Simulation summary

Zr2Pd9Ag in P4/mmm
functional: r²SCAN
bulk modulus B_0: 170 GPa

alpha-RhBi2
functional: r²SCAN
bulk modulus B_0: 92 GPa

Zr4InC2Te in P-6m2
functional: r²SCAN
bulk modulus B_0: 131 GPa

C4H4AgN3O2 in Pca21
functional: r2SCAN+rVV10
bulk modulus B_0: 27 GPa

sodium yttrium bromide in P21/c
functional: r2SCAN+rVV10
bulk modulus B_0: 21 GPa

MnSnGeO6 in P42nm
functional: r2SCAN+U
bulk modulus B_0: 231 GPa

MgGaAlO4 in Imma
functional: r²SCAN
bulk modulus B_0: 204 GPa

Mn3O4F2 in C2/m
functional: r2SCAN+U
bulk modulus B_0: 188 GPa

La3WO6Cl3 in P63/m
functional: r²SCAN
bulk modulus B_0: 98 GPa

YZr2N3 in I4/mmm
functional: r²SCAN
bulk modulus B_0: 226 GPa

ascharite (Mg2[B2O4(OH)](OH))
functional: r²SCAN
bulk modulus B_0: 108 GPa

Sc2SiAs in Cmcm
functional: r²SCAN
bulk modulus B_0: 95 GPa

BaW2O4(PO4)2 in P21/c
functional: r²SCAN
bulk modulus B_0: 67 GPa

KLiO in Cmce
functional: r²SCAN
bulk modulus B_0: 40 GPa

beta-oxovanadium(V) phosphate in Pnma
functional: r²SCAN
bulk modulus B_0: 50 GPa

DyOsB2 in Pnma
functional: r²SCAN
bulk modulus B_0: 219 GPa

La3YS6 in R-3
functional: r2SCAN+rVV10
bulk modulus B_0: 64 GPa

BaGa4 in I4/mmm
functional: r²SCAN
bulk modulus B_0: 54 GPa

Ca2Zn2Ga in C2/m
functional: r²SCAN
bulk modulus B_0: 45 GPa

Ta2GeC in P63/mmc
functional: r²SCAN
bulk modulus B_0: 225 GPa

C20H44Li2N4 in P-1
functional: r2SCAN+rVV10
bulk modulus B_0: 11 GPa

Zr8C3O2 in C2/m
functional: r²SCAN
bulk modulus B_0: 170 GPa

AgMgPdF6 in C2/c
functional: r²SCAN
bulk modulus B_0: 51 GPa

Ta2Mn3Si in P63/mmc
functional: r²SCAN
bulk modulus B_0: 202 GPa